Within r2SCAN+rVV10, La2ZnBi4 (space group P-4m2, No. 115) is found to have a Fermi-level density of states g(EF) in the presence of SOC of 0.36 per eV per atom.
Sr3Pb3Cu3O8Cl (space group Pm, No. 6) was studied in r2SCAN+rVV10, where its Fermi-level density of states g(EF) in the presence of SOC equals 0.06 per eV per atom.
ScHfRhPd (space group F-43m) was studied in r2SCAN, where its Fermi-level density of states g(EF) in the presence of SOC equals 0.71 per eV per atom.
Within r2SCAN+rVV10, MgGa2Te4 (space group I422, No. 97) is found to have a Fermi-level density of states g(EF) in the presence of SOC of 0.017 per eV per atom.
Within r2SCAN, PtAuSb4 (space group P21/c) is found to have a Fermi-level density of states g(EF) in the presence of SOC of 0.43 per eV per atom.
HfPd7 (space group I4/mmm, No. 139) was studied in r2SCAN, where its Fermi-level density of states g(EF) in the presence of SOC equals 0.72 per eV per atom.
Ag14AuAl (space group Amm2) was studied in r2SCAN, where its Fermi-level density of states g(EF) in the presence of SOC equals 0.25 per eV per atom.
Within r2SCAN, Ta4BAs (space group P4/mcc, No. 124) is found to have a Fermi-level density of states g(EF) in the presence of SOC of 0.31 per eV per atom.
Within r2SCAN, FrInSn (space group P4/nmm) is found to have a Fermi-level density of states g(EF) in the presence of SOC of 0.23 per eV per atom.
LaTiNbIr2 (space group I-4m2, No. 119) was studied in r2SCAN, where its Fermi-level density of states g(EF) in the presence of SOC equals 0.55 per eV per atom and its E_coh (SOC) equals 6.31 eV per atom.
Within r2SCAN, Ca2PdPt (space group Fm-3m, No. 225) is found to have a Fermi-level density of states g(EF) in the presence of SOC of 0.21 per eV per atom.
NbWCo (space group Fddd, No. 70) was studied in r2SCAN, where its Fermi-level density of states g(EF) in the presence of SOC equals 1.01 per eV per atom and its E_coh (SOC) equals 6.17 eV per atom.